First-principles data

Within rev-vdW-DF2, an adlayer of SiCl on Si-terminated hexagonal MoSi2(10-11) (1.07 nm² cell) (remark: not checked against measurements) is found to have a mean formation energy per adsorbate (8.4 per nm², against SiH4(g), HCl(g) and H2(g)) of -1.30 eV, a mean formation energy per adsorbate (9.4 per nm², against SiH4(g), HCl(g) and H2(g)) of -1.15 eV and a mean formation energy per adsorbate (10.3 per nm², against SiH4(g), HCl(g) and H2(g)) of -1.01 eV.
Within RPBE//rev-vdW-DF2, MeC(NMe)2 adsorbed on the Al/Sc-terminated Al3Sc(111) surface (1.16 nm² cell, Me-amd: N,N'-dimethylacetamidinate) (remark: not checked against measurements) is found to have a mean formation energy per adsorbate (0.9 per nm², against CH4(g), NH3(g) and H2(g)) of 5.06 eV, a mean formation energy per adsorbate (1.7 per nm², against CH4(g), NH3(g) and H2(g)) of 5.12 eV, a mean formation energy per adsorbate (2.6 per nm², against CH4(g), NH3(g) and H2(g)) of 5.12 eV and a mean formation energy per adsorbate (3.4 per nm², against CH4(g), NH3(g) and H2(g)) of 5.40 eV.
Co(0001) with an adlayer of C atoms (simulation cell of 0.85 nm² in the surface plane) was studied in optB88-vdW//rev-vdW-DF2 (remark: not checked against measurements; the surface itself rearranges; lies above a mixture of thinner and denser layers in rev-vdW-DF2), where its mean formation energy per adsorbate (7.1 per nm², against CH4(g) and H2(g)) equals 1.80 eV and its mean formation energy per adsorbate (9.4 per nm², against CH4(g) and H2(g)) equals 1.75 eV.
an adlayer of atomic N on Al-terminated D023-ZrAl3(110) (simulation cell of 1.47 nm² in the surface plane) was studied in RPBE//rev-vdW-DF2 (remark: not checked against measurements; the surface itself rearranges; may be far too high, as forms that rebuild the surface were set aside), where its mean formation energy per adsorbate (8.2 per nm², against N2(g)) equals -0.77 eV and its mean formation energy per adsorbate (10.2 per nm², against N2(g)) equals -0.77 eV.
W(110) with an adlayer of Cl atoms (simulation cell of 1.14 nm² in the surface plane) was studied in rev-vdW-DF2, where its mean formation energy per adsorbate (0.9 per nm², against Cl2(g)) equals -2.85 eV, its mean formation energy per adsorbate (3.5 per nm², against Cl2(g)) equals -2.89 eV, its mean formation energy per adsorbate (5.3 per nm², against Cl2(g)) equals -2.84 eV, its mean formation energy per adsorbate (7.0 per nm², against Cl2(g)) equals -2.69 eV, its mean formation energy per adsorbate (8.8 per nm², against Cl2(g)) equals -2.59 eV and its mean formation energy per adsorbate (10.5 per nm², against Cl2(g)) equals -2.46 eV.
NH adlayer on Al-terminated Al3Ta(110) (simulation cell of 1.4 nm² in the surface plane) was studied in RPBE//rev-vdW-DF2 (remark: not checked against measurements; the surface itself rearranges; lies above a mixture of thinner and denser layers in rev-vdW-DF2), where its mean formation energy per adsorbate (8.6 per nm², against NH3(g) and H2(g)) equals -0.17 eV.
Within RPBE//rev-vdW-DF2, an adlayer of acac on Ni-terminated δ-Ni2Si(100) (axes b < a < c) (1.05 nm² cell, acac: acetylacetonate) (remark: not checked against measurements) is found to have a mean formation energy per adsorbate (1.0 per nm², against CH4(g), H2O(g) and H2(g)) of 6.30 eV, a mean formation energy per adsorbate (1.9 per nm², against CH4(g), H2O(g) and H2(g)) of 6.28 eV, a mean formation energy per adsorbate (2.9 per nm², against CH4(g), H2O(g) and H2(g)) of 6.44 eV and a mean formation energy per adsorbate (3.8 per nm², against CH4(g), H2O(g) and H2(g)) of 6.84 eV.
Within optB88-vdW//rev-vdW-DF2, an adlayer of tmm on Ru(10-15) (1.35 nm² cell, tmm: trimethylenemethane) (remark: a forced packing, past saturation) is found to have a mean formation energy per adsorbate (4.4 per nm², against CH4(g) and H2(g)) of 3.12 eV and a mean formation energy per adsorbate (5.2 per nm², against CH4(g) and H2(g)) of 3.76 eV.
an adlayer of TiCp on Si/Ti-terminated C54-TiSi2(131) (axes a < b < c) (simulation cell of 1.11 nm² in the surface plane) was studied in r2SCAN+rVV10//rev-vdW-DF2 (remark: not checked against measurements), where its mean formation energy per adsorbate (0.9 per nm², against Ti(s), CH4(g) and H2(g)) equals 3.88 eV and its mean formation energy per adsorbate (1.8 per nm², against Ti(s), CH4(g) and H2(g)) equals 3.89 eV.
Within rev-vdW-DF2, Mo(110) with an adlayer of Br atoms (simulation cell of 1.12 nm² in the surface plane) (remark: at best metastable in rev-vdW-DF2; a forced packing, past saturation) is found to have a mean formation energy per adsorbate (12.5 per nm², against Br2(g)) of -1.50 eV.
Within r2SCAN+rVV10//rev-vdW-DF2, an adlayer of hfac on Ir(211) (1.82 nm² cell, hfac: hexafluoroacetylacetonate) (remark: not checked against measurements) is found to have a mean formation energy per adsorbate (0.5 per nm², against H2O(g), CH4(g), HF(g) and H2(g)) of 8.01 eV, a mean formation energy per adsorbate (1.1 per nm², against H2O(g), CH4(g), HF(g) and H2(g)) of 7.97 eV, a mean formation energy per adsorbate (1.6 per nm², against H2O(g), CH4(g), HF(g) and H2(g)) of 8.13 eV, a mean formation energy per adsorbate (2.2 per nm², against H2O(g), CH4(g), HF(g) and H2(g)) of 8.28 eV and a mean formation energy per adsorbate (2.7 per nm², against H2O(g), CH4(g), HF(g) and H2(g)) of 8.69 eV.
Within r2SCAN+rVV10//rev-vdW-DF2, CH/Ti5Si3(0001), Si/Ti-terminated surface (simulation cell of 1.44 nm² in the surface plane) (remark: not checked against measurements; run without spin, with rev-vdW-DF2's change with spin added; the program warned about an electronic state) is found to have a mean formation energy per adsorbate (0.7 per nm², against CH4(g) and H2(g)) of 0.35 eV, a mean formation energy per adsorbate (2.8 per nm², against CH4(g) and H2(g)) of 0.53 eV, a mean formation energy per adsorbate (4.2 per nm², against CH4(g) and H2(g)) of 0.72 eV, a mean formation energy per adsorbate (6.3 per nm², against CH4(g) and H2(g)) of 0.95 eV and a mean formation energy per adsorbate (8.3 per nm², against CH4(g) and H2(g)) of 1.17 eV.
Within rev-vdW-DF2, the N(CH3)2(ads) layer on TaN(10-11) (ε phase, N-term.) (simulation cell of 1.12 nm² in the surface plane) (remark: not checked against measurements) is found to have a mean formation energy per adsorbate (0.9 per nm², against CH4(g), NH3(g) and H2(g)) of 0.05 eV, a mean formation energy per adsorbate (1.8 per nm², against CH4(g), NH3(g) and H2(g)) of 0.04 eV, a mean formation energy per adsorbate (2.7 per nm², against CH4(g), NH3(g) and H2(g)) of 0.06 eV, a mean formation energy per adsorbate (3.6 per nm², against CH4(g), NH3(g) and H2(g)) of 0.05 eV, a mean formation energy per adsorbate (4.5 per nm², against CH4(g), NH3(g) and H2(g)) of 0.27 eV and a mean formation energy per adsorbate (5.4 per nm², against CH4(g), NH3(g) and H2(g)) of 0.63 eV.
Within optB88-vdW//rev-vdW-DF2, surface-bound N(CH3)2 on the mixed Ru/Si-terminated (110) plane of RuSi with the CsCl crystal structure (simulation cell of 0.97 nm² in the surface plane) (remark: not checked against measurements; the surface itself rearranges) is found to have a mean formation energy per adsorbate (6.2 per nm², against CH4(g), NH3(g) and H2(g)) of 1.96 eV.
Within RPBE//rev-vdW-DF2, layer of Cl adatoms on the Al-terminated (100) surface of RuAl (simulation cell of 1.07 nm² in the surface plane) (remark: not checked against measurements; a forced packing, past saturation) is found to have a mean formation energy per adsorbate (14.9 per nm², against Cl2(g)) of -0.64 eV.
Within RPBE//rev-vdW-DF2, layer of H adatoms on the Al-terminated (100) surface of NiAl (simulation cell of 1.0 nm² in the surface plane) (remark: not checked against measurements) is found to have a mean formation energy per adsorbate (1.0 per nm², against H2(g)) of -0.42 eV, a mean formation energy per adsorbate (4.0 per nm², against H2(g)) of -0.36 eV, a mean formation energy per adsorbate (6.0 per nm², against H2(g)) of -0.32 eV, a mean formation energy per adsorbate (8.0 per nm², against H2(g)) of -0.27 eV, a mean formation energy per adsorbate (10.0 per nm², against H2(g)) of -0.23 eV and a mean formation energy per adsorbate (12.1 per nm², against H2(g)) of -0.16 eV.
layer of O adatoms on the Si-terminated (111) surface of NiSi2 (simulation cell of 1.15 nm² in the surface plane) was studied in optB88-vdW//rev-vdW-DF2 (remark: not checked against measurements; lies above a mixture of thinner and denser layers in rev-vdW-DF2), where its mean formation energy per adsorbate (2.6 per nm², against O2(g)) equals -2.73 eV.
Within RPBE//rev-vdW-DF2, OH adlayer on Si-terminated TaSi2(10-12) (simulation cell of 1.53 nm² in the surface plane) (remark: not checked against measurements; the surface itself rearranges; may be far too high, as forms that rebuild the surface were set aside) is found to have a mean formation energy per adsorbate (13.8 per nm², against H2O(g) and H2(g)) of -0.57 eV and a mean formation energy per adsorbate (17.7 per nm², against H2O(g) and H2(g)) of -0.41 eV.
an adlayer of SiCl on Si-terminated Mo5Si3(110) (1.01 nm² cell) was studied in RPBE//rev-vdW-DF2 (remark: not checked against measurements), where its mean formation energy per adsorbate (1.0 per nm², against SiH4(g), HCl(g) and H2(g)) equals -0.98 eV, its mean formation energy per adsorbate (2.0 per nm², against SiH4(g), HCl(g) and H2(g)) equals -0.94 eV, its mean formation energy per adsorbate (3.0 per nm², against SiH4(g), HCl(g) and H2(g)) equals -0.92 eV, its mean formation energy per adsorbate (4.0 per nm², against SiH4(g), HCl(g) and H2(g)) equals -0.89 eV, its mean formation energy per adsorbate (6.0 per nm², against SiH4(g), HCl(g) and H2(g)) equals -0.89 eV and its mean formation energy per adsorbate (7.0 per nm², against SiH4(g), HCl(g) and H2(g)) equals -0.75 eV.
Within r2SCAN+rVV10//rev-vdW-DF2, a CH2CHCH2 adlayer on the Si-terminated PtSi(011) surface (axes b < a < c) (simulation cell of 1.58 nm² in the surface plane) (remark: not checked against measurements) is found to have a mean formation energy per adsorbate (6.3 per nm², against CH4(g) and H2(g)) of 2.75 eV.
Within rev-vdW-DF2, a layer of N,N'-dimethylacetamidinate adsorbed on Rh(111) (1.01 nm² cell, Me-amd: N,N'-dimethylacetamidinate) (remark: not checked against measurements) is found to have a mean formation energy per adsorbate (1.0 per nm², against CH4(g), NH3(g) and H2(g)) of 2.96 eV, a mean formation energy per adsorbate (2.0 per nm², against CH4(g), NH3(g) and H2(g)) of 3.04 eV, a mean formation energy per adsorbate (3.0 per nm², against CH4(g), NH3(g) and H2(g)) of 3.17 eV and a mean formation energy per adsorbate (4.0 per nm², against CH4(g), NH3(g) and H2(g)) of 3.56 eV.
an adlayer of OH on Si-terminated Mo3Si(110) (1.35 nm² cell) was studied in r2SCAN+rVV10//rev-vdW-DF2 (remark: not checked against measurements; the surface itself rearranges), where its mean formation energy per adsorbate (11.8 per nm², against H2O(g) and H2(g)) equals -0.93 eV, its mean formation energy per adsorbate (14.8 per nm², against H2O(g) and H2(g)) equals -0.83 eV and its mean formation energy per adsorbate (20.7 per nm², against H2O(g) and H2(g)) equals -0.65 eV.
the CH3O adlayer on the Si-terminated TiSi(210) surface (b < c < a) (simulation cell of 0.97 nm² in the surface plane) was studied in rev-vdW-DF2 (remark: not checked against measurements; the surface itself rearranges; at best metastable in rev-vdW-DF2), where its mean formation energy per adsorbate (12.3 per nm², against CH4(g), H2O(g) and H2(g)) equals 0.63 eV.
Within optB88-vdW//rev-vdW-DF2, an adlayer of EtCp on Si-terminated IrSi(011) (axes b < a < c) (1.57 nm² cell) (remark: not checked against measurements) is found to have a mean formation energy per adsorbate (0.6 per nm², against CH4(g) and H2(g)) of 5.81 eV, a mean formation energy per adsorbate (1.3 per nm², against CH4(g) and H2(g)) of 5.76 eV, a mean formation energy per adsorbate (1.9 per nm², against CH4(g) and H2(g)) of 5.76 eV, a mean formation energy per adsorbate (2.5 per nm², against CH4(g) and H2(g)) of 5.73 eV, a mean formation energy per adsorbate (3.2 per nm², against CH4(g) and H2(g)) of 5.87 eV and a mean formation energy per adsorbate (3.8 per nm², against CH4(g) and H2(g)) of 6.05 eV.